{"compound": "WAlSi", "space_group": "Fdd2", "method": "r²SCAN", "remark": "metallic, and in good metals electrons carry most of the heat", "Pugh ratio (K/G)": 1.70, "longitudinal sound velocity [km/s]": 6.27, "transverse sound velocity [km/s]": 3.60, "mean sound velocity vm [km/s]": 4.00, "Debye temperature TD [K]": 492, "minimal lattice thermal conductivity (k_min) [W/m-K]": 1.3}
{"compound": "cobalt hydroxide", "space_group": "C2/m", "method": "r²SCAN+U+rVV10", "Pugh ratio (K/G)": 1.76, "longitudinal sound velocity [km/s]": 5.51, "transverse sound velocity [km/s]": 3.13, "mean sound velocity vm [km/s]": 3.48, "Debye temperature TD [K]": 521, "minimal lattice thermal conductivity (k_min) [W/m-K]": 1.7}